{"compound": "amorphous Si2N2O", "system": "one triplet O2 molecule", "method": "transition-state theory on r2SCAN+rVV10", "remark": "not checked against measurements; a learned potential made the glass; the search can miss sites where the gas takes an electron or reacts; for the intact gas, which may also react with the glass; uncertain by an order of magnitude or more; a real film may be far more permeable; in some cells the gas is partly an ion, which semilocal DFT favours, or the gas reacts beyond the saddle, or another electronic state may be lower, or some of the gas's spin passes to the glass", "decadic logarithm of the gas permeability coefficient in mol/(m s Pa), low-concentration limit, 25 °C, median of 5 model cells": -74.0, "decadic logarithm of the gas permeability coefficient in mol/(m s Pa), low-concentration limit, 200 °C, median of 5 model cells": -52.5, "decadic logarithm of the gas permeability coefficient in mol/(m s Pa), low-concentration limit, 400 °C, median of 5 model cells": -41.6, "decadic logarithm of the gas permeability coefficient in mol/(m s Pa), low-concentration limit, 900 °C, median of 5 model cells": -30.4}
{"compound": "*WOF4 → *WOF3 + *F on t-WSi2(112) (tetragonal phase, Si-terminated)", "method": "rev-vdW-DF2", "remark": "the saddle is mainly another motion than the bond's breaking", "r(W···F) of the scissile bond in the transition structure [Å]": 2.22, "imaginary frequency of the transition state (magnitude, rigid slab) [cm⁻¹]": 55, "net Bader charge on the adsorbate in the activated complex [e]": -1.02, "zero-point energy correction to the forward activation energy [eV]": -0.03}